Simulation summary

At the GGA-PBEsol level, AuCuIn₂Bi₄ (space group No. 156) (+1% biaxial strain in the (0001) plane) shows a N(E) within ~0.2 eV of E_F of 0.506 states/eV per atom, an E_strain of 0.953 meV atom⁻¹ and a direction-averaged in-plane stress σ_ip (positive for tension) of 0.603 GPa.
At the r²SCAN level, TiMoTaC3 (space group P3m1) (at 8 GPa) shows a N(E) within ~0.2 eV of E_F of 0.374 states/eV per atom.
At the r²SCAN level, GaAl₂C (space group No. 194) shows a N(E) within ~0.2 eV of E_F of 0.175 states/eV per atom, a G_Hill of 57.08 GPa, an isotropic Young's modulus in the Voigt–Reuss–Hill (VRH) scheme of 147.0 GPa, a c11 of 270.8 GPa, a c12 of 74.99 GPa and a c13 of 25.07 GPa.
According to TM, epsilon-niobium nitride (at 6 GPa) has a N(E) within ~0.2 eV of E_F of 0.510 states/eV per atom.